r2SCAN + T-matrix and Boltzmann transport gives Mg replacing In in ZnInGaO4 (IGZO) (R3m, no. 160) (ordered model, charge +1, no free-carrier scattering, 1e20 defects/cm³) (remark: this method missed its lab check on dopants that give free carriers; the defect's scattering is probably a little low; the real, disordered material conducts heat much less well) a κ_ph(300 K) along c of 14.1 W m⁻¹ K⁻¹.